Calculated properties

According to r2SCAN meta-GGA, Zn3SeS2 (Cc) has a highest principal lattice thermal conductivity (LTC) at 300 K from an r2SCAN phonon BTE calculation of 19.39 W/(m·K).
According to r2SCAN meta-GGA, Mg₂HgCdS₄ (I4̄2m) has a highest principal lattice thermal conductivity (LTC) at 300 K from an r2SCAN phonon BTE calculation of 4.74 W/(m·K).
According to r2SCAN meta-GGA, PbLa₂S₄ (I4̄2d) has a highest principal lattice thermal conductivity (LTC) at 300 K from an r2SCAN phonon BTE calculation of 0.83 W/(m·K).
According to r2SCAN meta-GGA, LiCrGeO₄ (P4₁22) (temperature: 300) (remark: without scattering by spins) has a highest principal lattice thermal conductivity (LTC) at 300 K from an r2SCAN phonon BTE calculation of 26.69 W/(m·K), an average LTC at 300 K excluding isotope scattering, from r2SCAN Boltzmann transport calculations of 27.31 W/(m·K), a r2SCAN phonon thermal conductivity in the a direction at 300 K from Boltzmann transport theory of 26.61 W/(m·K), a lattice thermal cond. κ_latt ∥ b (T = 300 K, r2SCAN, Boltzmann eq.) of 26.61 W/(m·K) and a c-axis phonon thermal conductivity κph at T = 300 K (Boltzmann transport equation, r²SCAN meta-GGA) of 26.69 W/(m·K).
According to r2SCAN+rVV10, AgGaSnSe4 (I-4) has a highest principal lattice thermal conductivity (LTC) at 300 K from an r2SCAN phonon BTE calculation of 2.23 W/(m·K).
At the r2SCAN meta-GGA level, monoclinic samarium oxymolybdate shows a highest principal lattice thermal conductivity (LTC) at 300 K from an r2SCAN phonon BTE calculation of 3.32 W/(m·K).
At the r2SCAN meta-GGA level, CuCd₂GaTe₄ (I4̄2m) shows a highest principal lattice thermal conductivity (LTC) at 300 K from an r2SCAN phonon BTE calculation of 4.46 W/(m·K) and a lattice thermal conductivity enhancement on isotopic purification at 300 K (r2SCAN) of 1.31 %.
At the r2SCAN meta-GGA level, Cu₂CdSnTeS₃ (Cm) (temperature: 300) shows a highest principal lattice thermal conductivity (LTC) at 300 K from an r2SCAN phonon BTE calculation of 4.74 W/(m·K), an average LTC at 300 K excluding isotope scattering, from r2SCAN Boltzmann transport calculations of 4.52 W/(m·K), a r2SCAN four-phonon scattering fraction for heat-carrying modes at 300 K of 17.7 %, a phonon MFP at 50% of cumulative κL at 300 K from the Boltzmann transport equation with r2SCAN of 116.4 nm, a r2SCAN phonon thermal conductivity in the a direction at 300 K from Boltzmann transport theory of 4.67 W/(m·K) and a lattice thermal cond. κ_latt ∥ b (T = 300 K, r2SCAN, Boltzmann eq.) of 4.74 W/(m·K).
At the r2SCAN+rVV10 level, Zn₂SiTe₄ (I4̄) (temperature: 300) shows a highest principal lattice thermal conductivity (LTC) at 300 K from an r2SCAN phonon BTE calculation of 6.08 W/(m·K), an average LTC at 300 K excluding isotope scattering, from r2SCAN Boltzmann transport calculations of 5.61 W/(m·K), a 4-phonon to total scattering rate ratio for heat-carrying modes (phonon BTE, r2SCAN, 300 K) of 8.2 %, a phonon MFP at 50% of cumulative κL at 300 K from the Boltzmann transport equation with r2SCAN of 70.5 nm, a r2SCAN phonon thermal conductivity in the a direction at 300 K from Boltzmann transport theory of 6.08 W/(m·K) and a lattice thermal cond. κ_latt ∥ b (T = 300 K, r2SCAN, Boltzmann eq.) of 6.08 W/(m·K).
At the r2SCAN+rVV10 level, CdSb2 (I4122) shows a highest principal lattice thermal conductivity (LTC) at 300 K from an r2SCAN phonon BTE calculation of 2.53 W/(m·K).
According to r2SCAN+rVV10, Li2MgGeTe4 (I-4) has a highest principal lattice thermal conductivity (LTC) at 300 K from an r2SCAN phonon BTE calculation of 3.01 W/(m·K).
At the r2SCAN meta-GGA level, Cd₂GeS₄ (I4̄2m) shows a highest principal lattice thermal conductivity (LTC) at 300 K from an r2SCAN phonon BTE calculation of 5.46 W/(m·K).